{"formula": "rhombohedral BaCa₂Zn₂Ga₂", "sg": "#166", "xc": "PET-MAD-S 1.6 (machine-learned potential)", "remark": "without LO-TO splitting", "highest optical phonon frequency at Γ [cm^-1]": 200}
{"formula": "rhombohedral PtPdNi₂", "sg": "#160", "xc": "SevenNet-0 (machine-learned potential)", "remark": "without LO-TO splitting", "highest optical phonon frequency at Γ [cm^-1]": 261}
{"formula": "orthorhombic Ni₂Zr₂Ge₃", "sg": "#63", "xc": "MACE-MPA-0 (machine-learned potential)", "remark": "without LO-TO splitting", "highest optical phonon frequency at Γ [cm^-1]": 292}
{"formula": "tetragonal Ta₆VFe", "sg": "#139", "xc": "PET-OMat-S (machine-learned potential)", "remark": "without LO-TO splitting", "highest optical phonon frequency at Γ [cm^-1]": 247}
{"formula": "CaSn2S3", "sg": "I4/mmm", "xc": "PBEsol", "remark": "without LO-TO splitting", "highest optical phonon frequency at Γ [cm^-1]": 218}
{"formula": "monoclinic Ru₃Pt₂Ni", "sg": "#8", "xc": "SevenNet-l3i5 (machine-learned potential)", "remark": "without LO-TO splitting", "highest optical phonon frequency at Γ [cm^-1]": 233}
{"formula": "SrGa6", "sg": "P4/nbm", "xc": "r2SCAN", "remark": "doubtful; without LO-TO splitting", "highest optical phonon frequency at Γ [cm^-1]": 266}
{"formula": "hexagonal Sc₄SnBiN₂", "sg": "#187", "xc": "PBEsol", "remark": "without LO-TO splitting", "highest optical phonon frequency at Γ [cm^-1]": 480}